Calculated properties

Compound & Case & Method & Remark & Solution energy (taking up bixbyite Y2O3 and giving off monoclinic ZrO2) [eV per Y] & Magnitude of the change on doping in the vacuum-level step [eV] \\
\hline
free-standing (100) slab of polar orthorhombic (Pca21) ZrO$_2$ with 6 cation layers & polar axis c, 1×2 cell, bare, doped with 2 Y for Zr and 1 O vacancy per 51 Å² cell, dopants in the middle layers & PBEsol on r²SCAN+rVV10 geometries & not checked against measurements; the doped film is only metastable & 0.531 & 0.30 \\